Computed values

formula  space group  case  theory  work function [eV]
Mo3Pt2N  P4132  (001) surface, 8.5 Å film  DFT-r2SCAN  4.61
TiCo2Al2  -  (100) film, about 11 Å thick  DFT-PBEsol  3.95
orthorhombic intermetallic Ir$_{5}$Rh(1 1 0)  No. 38  4.6 Å film  GAM  5.07
tetragonal intermetallic Co$_{5}$Pt$_{4}$Ni$_{4}$(1 0 1)  No. 87  10.2 Å film  DFT-PBEsol  4.71
rhombohedral titanium tantalum zinc carbide (TiTaZnC)  No. 160  (11-20) facet, 4.6 Å film  GAM  3.54
Y$_{5}$GeTe$_{4}$  -  (001) film, about 9 Å thick, with La for the outermost Y  DFT-PBEsol  2.83
hexagonal tantalum sulfide (Ta$_{3}$S$_{4}$)  No. 176  (0001) facet, 6.6 Å film  N12  4.12
orthorhombic tantalum nickel germanide (TaNiGe)  No. 62  (0 1 0) facet, 5.6 Å film  DFT-HSE06  4.81
Rb  -  (001) film, about 11 Å thick, with Cs for the outermost Rb  DFT-PBEsol  2.02
intermetallic NbAu$_{4}$  -  (0001) film, about 12 Å thick ({111} on the underlying cubic axes), with Hg for the outermost Au  MGGAC  4.30
yttrium telluride (YTe$_{2}$)  -  (100) film, about 11 Å thick  DFT-r2SCAN  5.32
orthorhombic intermetallic Ca$_{2}$Cu$_{2}$Ga(1 0 0)  No. 71  6.3 Å film  r2SCAN+D3(BJ)-ATM  2.94